Simulation summary

Bi2 O6 Pd1 Sr1 [R3, rhombohedral], Pt substituting for Pd (Pt_Pd), 1 in every 4 substituted
functional: r2SCAN
remark: doubtful: the cells may differ in a second way, such as a distortion that only some of them made, so their differences needn't come from the stated change
lattice constant c: 14.98 Å
per-atom volume change ΔV/V0: 1.353 %

Al1 N2 Zr3 [P63/mmc, hexagonal], C substituting for N (C_N), 1 in every 12 substituted
functional: PBEsol
DOS near EF (about ±0.4 eV): 0.444 states/eV per atom

Ge4 Se1 Sn2 Te5 [Pm, monoclinic]
functional: r2SCAN
theoretical HOMO-LUMO gap: 0.143 eV

TaRu5Si4, (101) film, about 9 Å thick (on the ordered crystal's own axes), with Mo for the outermost Ru
functional: r2SCAN
DOS near EF (about ±0.2 eV): 0.460 states/eV per atom

ordered Ta0.5Nb0.5N [P-3m1, trigonal], neutral N vacancy defect (v_N), 36-atom supercell
functional: vdW-DF3-opt1
DOS near EF (about ±0.4 eV): 0.382 states/eV per atom

Fe1 S4 V2 [C2/m, monoclinic]
functional: LDA (VWN)
DOS near EF (about ±0.4 eV): 0.900 states/eV per atom
spin polarization around the Fermi energy: -17.74 %
highest spin magnetic moment among all atomic sites: 2.352 Bohr magnetons

Cr3CAs [Cmcm], neutral Cr vacancy (15-fold site), 30-atom cell
functional: r2SCAN
remark: not the ground state; doubtful: the cells may be in different spin or electronic states, so their differences needn't come from the stated change
DOS near EF (about ±0.4 eV): 0.674 states/eV per atom
spin polarization around the Fermi energy: 5.68 %
cell spin magnetic moment: 6.081 Bohr magnetons
highest spin magnetic moment among all atomic sites: 2.127 Bohr magnetons

Na2ScSbTe4 [P2/m], neutral Te-on-Sb antisite, 32-atom cell, from the pure elements
functional: r2SCAN+SOC
remark: doubtful: it includes the strain energy of another functional's geometry
energy of formation: 1.4 eV

Al4 Mo1 [Cm, monoclinic], Sn substituting for Mo (Sn_Mo) (10-fold site), 1 in every 6 substituted
functional: HSE06
DOS near EF (about ±0.4 eV): 0.175 states/eV per atom

ordered PbS0.2Se0.6Te0.2(010) slab [Cm, monoclinic], 8.7 Å thin film
functional: LDA
theoretical bandgap energy: 1.1 eV

Sn6S2SeTe3 [C2/m], Br substituting for Te (site 2 of 2), 1 in 9
functional: r2SCAN
remark: doubtful: the cells may differ in a second way, such as a distortion that only some of them made, so their differences needn't come from the stated change
substitution energy E_sub: -0.3 eV

Al2 Au1 Cu3 [C2/c, monoclinic], Hg substituting for Au (Hg_Au), 1 in every 8 substituted
functional: HSE06
DOS near EF (about ±0.4 eV): 0.195 states/eV per atom